Computed values

We ran r²SCAN on an O atom (neighbours Ga at 1.85 Å (which has 4 O), In at 2.03 Å (4 O), In at 2.18 Å (5 O); 2.21 Å from the defect) at an O vacancy (charge +2; the missing O was bonded to 3 In and 1 Ga; nearest metals In at 2.2 Å, In at 2.3 Å, In at 2.5 Å, Ga at 2.6 Å and Ga at 3.1 Å) in amorphous In-Ga-Zn oxide (In:Ga:Zn = 2:1:3) (remark: such values missed their lab check; a learned potential made the glass) and found that its ¹⁷O quadrupole coupling constant (C_Q) is 6.19 MHz and its η_Q is 0.37.

We ran HSE on Hf-site W complexed with Hf-site Ga in ZrHfO4 (space group Pc, #7) (polar orthorhombic phase, Hf and Zr in alternate (001) planes, charge -1, spin 1, about C1 symmetry, nucleus: Ga with 5 O at 1.94 to 2.09 Å, part of the defect, 3.65 Å from the atom with the most spin) (remark: the isotropic part lacks core polarization) and found that its ⁶⁹Ga isotropic hyperfine coupling is 32.6 MHz and its ⁶⁹Ga anisotropic hyperfine parameter b (A∥ = a + 2b) is 1.01 MHz.

When an O atom (bonded to 3 Ga and 1 Zn; to 2 Ga and 1 Zn without the defect; 3.07 Å from the defect) at an O vacancy holding one H (charge +1; as H on metal; the missing O was bonded to 2 Ga and 1 Zn; nearest metals Ga at 1.7 Å, Zn at 1.8 Å, Ga at 3.0 Å, Zn at 3.3 Å and Ga at 3.5 Å) in Ga-Zn-O in the amorphous phase (Ga:Zn at. ratio 2:1) is calculated with r²SCAN (remark: such values missed their lab check; a learned potential made the glass), the ¹⁷O quadrupole coupling constant (C_Q) is 2.34 MHz and the η_Q is 0.50.

We ran harmonic transition-state theory on rev-vdW-DF2 on the reaction Ru(acac)2(CO)2* → Ru(acac)(CO)2* + acac* on Al-terminated RuAl(100) precovered with 14.9 Al per nm² (1.61 nm² cell, acac: acetylacetonate) (remark: this method missed its lab check on clean surfaces' barriers; the layer is metastable; DFT didn't follow the whole path; may be too fast, as any rise to the separated fragments isn't counted) and found that its log10 of the reactive sticking probability at 300 °C is 0.0.

We ran r²SCAN on cleavage through a sheet of interstitial Fe in the (10-10) plane of AlN (space group P63mc) (wurtzite structure, 1.62 Fe per nm² or 1 per 4 primitive cells of the plane, neutral cell, cut between atomic planes 1.79 Å apart, with Al and N outermost on both sides) and found that its unrelaxed cleavage energy at full separation is 5.132 J m-2.

We ran harmonic transition-state theory on rev-vdW-DF2 on the reaction Ru(EtCp)2* → Ru(cyclo[C(CH2CH3)CCHCHCH])(EtCp)* + H* on Ru(10-15) precovered with 1.2 (EtCp) per nm² (1.69 nm² cell) (remark: this method missed its lab check on clean surfaces' barriers; an adsorbate's ring lies on the surface, and has nearly left its metal; an adsorbed state may be short-lived; may be too fast, as any rise to the separated fragments isn't counted) and found that its log₁₀ of the forward rate constant k_f (s⁻¹) at 200 °C is 9.2, its log₁₀ of the forward rate constant k_f (s⁻¹) at 300 °C is 9.8 and its log₁₀ of the forward rate constant k_f (s⁻¹) at 400 °C is 10.2.

When CH3CHOH on MeCp-covered Rh(111) (MeCp coverage 1.9 nm⁻²) (1.57 nm² cell) is calculated with rev-vdW-DF2, the nearest-neighbour C_ads–Rh_surf distance is 2.07 Å, the nearest-neighbour O_ads–Rh_surf distance is 2.36 Å, the longest C-H bond length in the adsorbate is 1.11 Å, the r(C–C) within the adsorbate is 1.51 Å, the C–O bond length in the adsorbate is 1.46 Å and the O–H bond length in the adsorbate is 0.99 Å.

We ran r²SCAN on interstitial Li in PbZrO3 (space group Pbam) and found that its Q_Bader(Li), q = +1 is 0.88 e.

We ran r2SCAN+rVV10 on the band of the O-H stretch of hydrogen-bonded OH bonded to two Al (the lower in wavenumber of 2 such; one mode per cell) at the reacting site before the step O-H* + O-Hf(OH)3* → (O)2Hf(OH)2* + H2O (earlier: HfCl4 binds at O-H and loses Cl as HCl, then H2O replaces the grafted group's Cl with OH, releasing HCl (three times)) on surface-hydroxylated α-Al2O3(0001) with bridge-bonded OH at an areal density of 15.3 nm⁻² (1.4 nm² cell) and found that its avg. bond length (stretching bonds) is 0.971 Å, its Cartesian harmonic force constant k coupling the two atoms along their bond is 44.6 eV/Å² and its hydrogen-bonded H···O separation is 1.92 Å.

When the gas-phase protolysis WH(O)2Cl + H2 → WH2(O)2 + HCl is calculated with CCSD(T)//ωB97X-D3(BJ) (remark: the same calculation in ωB97M-V missed its lab check on activation energies; the saddle lies below the separated products; its basis overbinds saddles with such heavy atoms, so the barrier is probably too low), the activation enthalpy ΔH‡ at 298 K for the singlet pathway from isolated reactants is 134.4 kJ mol⁻¹.

When the Ta(CH3O)2Cl3···CH3OH precursor complex on the gas-phase protolysis pathway to Ta(CH3O)3Cl2 + HCl (singlet) is calculated with r2SCAN-D4//ωB97X-D3(BJ) (remark: not checked against measurements), the H_rel (298 K, separated reactants as zero) is -80.2 kJ mol⁻¹.

We ran r2SCAN+rVV10 on CHF3/Al(111), clean surface (coverage 0.91 per nm², intact) (remark: some Bader basins are ill defined) and found that its total Bader charge summed over the adsorbate atoms, net of nuclear charge is -0.05 e.

We ran LAK on r2SCAN+rVV10 geometries on MoTe2 (2H polytype, P63/mmc) containing 4.1×10²⁰ Re atoms per cm³ on 3.12% of its Mo lattice sites (bulk layered crystal, periodic array of neutral dopants, at the undoped r2SCAN+rVV10 lattice, site symmetry mm2, no spin-orbit coupling) (remark: not checked against measurements; another form is close in energy, and other methods may prefer it) and found that its shift of the lowest minority-spin VBM-derived level upon doping is -0.158 eV, its spectral weight of the lowest-lying minority-spin level derived from the valence-band edge is 12 %, its minority-spin VB edge shift (doped − undoped), second-lowest split level is 0.015 eV and its spectral weight of the second-lowest minority-spin level derived from the valence-band edge is 87 %.

When the reaction Ir(hfac)(CO)2* → Ir(CF3C(O)CC(CF3)O)(CO)2* + H* on Ir(111) precovered with 23.0 B per nm² (1.61 nm² cell, hfac: hexafluoroacetylacetonate) is calculated with harmonic transition-state theory on rev-vdW-DF2 (remark: this method missed its lab check on clean surfaces' barriers; the layer has a lower arrangement that the search missed; the surface itself rearranges; the layer rearranges into a higher form than its reference, and a lower one may exist; the search may have missed a lower arrangement of the layer; may be too fast, as any rise to the separated fragments isn't counted), the log10 of the reactive sticking probability at 300 °C is 0.0.

We ran r²SCAN on an O atom (bonded to 3 In and 1 Zn; 2.87 Å from the defect) at an O vacancy with one H 2.4 Å away (charge -1; as H on metal; the missing O was bonded to 2 In, 1 Ga and 1 Zn; the metals nearest to the vacant site are In at 1.5 Å, In at 1.8 Å, Zn at 2.6 Å, Ga at 2.9 Å and Zn at 3.7 Å) in amorphous indium gallium zinc oxide with an atomic ratio of In:Ga:Zn = 5:1:3 (remark: not checked against measurements; a learned potential made the glass; it may ionize in a larger cell; metals trap two of the electrons, and in HSE06 such forms are almost never as stable as charge +1; without the cell's charged background, about 0.2 eV higher per unit of positive charge; with the core hole its sign may differ) and found that its initial-state chemical shift of the O 1s binding energy from its mean in the defect-free film is -0.10 eV and its initial-state O 1s core-level binding energy shift relative to the same atom in the defect-free structure is -0.09 eV.

We ran harmonic transition-state theory on r2SCAN+rVV10//rev-vdW-DF2 on Zn(Me-amd)(ads) → Zn(ads) + Me-amd(ads) on Co(0001) (Me-amd: N,N'-dimethylacetamidinate) (remark: the same calculation in rev-vdW-DF2 missed its lab check on barriers; the saddle has no imaginary mode on a rigid slab) and found that its log₁₀ of the forward rate constant k_f (s⁻¹) at 200 °C is 9.8, its log₁₀ of the forward rate constant k_f (s⁻¹) at 300 °C is 10.1, its log₁₀ of the forward rate constant k_f (s⁻¹) at 400 °C is 10.3 and its log10 of the reverse rate constant in s⁻¹ at 300 °C, per site at unit coverages is 7.0.

When SrO-terminated tetragonal SrTiO3 (001), originally clean, after adsorbing 5.0 HF per square nanometre (1.21 nm² cell) is calculated with r2SCAN+rVV10 (remark: a rebuilt layer, which a real surface needn't reach), the Bader charge state (average net charge) of newly added F attached to 2 Sr is -0.84 e and the average F-Sr distance for added F with 2 bonded Sr neighbors is 2.400 Å.

When the band of the O-H stretch of weakly hydrogen-bonded OH bonded to two Zn (one mode per cell) at the reacting site after the step O-H* + TiCl4 → O-TiCl3* + HCl on amorphous InGaZnO4 with 6.9 OH per nm² (1.2 nm² cell) is calculated with GGA-PBEsol (remark: not checked against measurements; one small patch, and a learned potential made the glass; the product may have lower forms; rough, from few k-points), the IR intensity per cell summed over both in-plane directions is 190 km/mol.

When the reaction O-H* + O-P(NMe2)2* → (O)2P(NMe2)* + HNMe2 (later ligand exchange; following O-H* + P(NMe2)3 → O-P(NMe2)2* + HNMe2; the grafted P is bonded to one O of the surface) on a-SiO2 (4.1 OH/nm²) (1.45 nm² cell) is calculated with r2SCAN+rVV10 (remark: one patch of a glass that a learned potential made), the saddle-point distance R(H···N) of the bond formed in the reaction is 1.02 Å, the saddle-point distance R(P···O) of the bond formed in the reaction is 2.03 Å, the TS bond length of the scissile O-H bond is 2.32 Å and the TS bond length of the scissile P-N bond is 2.72 Å.

When wurtzite AlN with Zn on 16.7% of the cation sites and Ti on 16.7% of the cation sites ((0001) film at +1% biaxial strain, one quasi-random Al32Zn8Ti8N48 cell, uniform polarization reversal through the layered hexagonal structure) is calculated with r²SCAN (remark: not checked against measurements), the polarization switching barrier is 269.1 meV per formula unit, the energy of the polarization-reversed state with respect to the starting state, for a fixed dopant arrangement is -2.2 meV per formula unit and the ½ΔP on switching, c-axis component is 123.8 μC cm⁻².

When outward F diffusion at the Si-terminated (112) surface of tetragonal MoSi2 (1.2 F atoms/nm², from its most stable site 2.15 to 4.3 Å deep to that up to 2.15 Å deep) is calculated with rev-vdW-DF2 (remark: not checked against measurements; not the effective barrier, as the route passes a lower minimum that would trap the atom), the energy of the saddle point relative to the starting site, without zero-point energy is 0.82 eV.

We ran GGA-PBEsol on the band of the Hf-O stretch of O bonded to two Hf and Ru (mixed with the antisymmetric Hf-O stretch of O bonded to three Hf and Ru; Ru-O stretch of O bonded to two Hf and Ru; the higher in wavenumber of 2 such; one mode per cell) at the reacting site after the step O-H* + RuCp2 → O-Ru(C5H5)* + CpH on hydroxylated m-HfO2(-111) (2.3 terminal OH and 2.3 μ-OH per nm²) (1.3 nm² cell) (remark: such values missed their lab check in r2SCAN+rVV10; the product may have lower forms; less sure, as it couples to atoms that were held) and found that its harmonic frequency is 570 cm^-1.

When the reaction 1/2 F2(g) → F(surface) on initially bare 4H-SiC(11-20), after adsorbing 18.6 F per nm² (1.07 nm² cell) is calculated with rev-vdW-DF2//r2SCAN+rVV10 (remark: r2SCAN+rVV10 missed its lab check on metals; a rebuilt layer, which a real surface needn't reach), the integral reaction energy at this coverage, averaged from zero coverage is -4.01 eV and the mean energy of reaction for raising the coverage from 14.9 per nm² to this value is -3.22 eV.

We ran r²SCAN on in-plane diffusion of the C interstitial within the (011) twin boundary in MnP-type NiSi (remark: not checked against measurements) and found that its [100] migration barrier is 1.39 eV, its [01-1] migration barrier is 1.58 eV, its minimum migration barrier over directions, relative to the bulk value is 0.37 eV and its migration barrier in the easiest direction minus the bulk's, plus the segregation energy is -0.30 eV.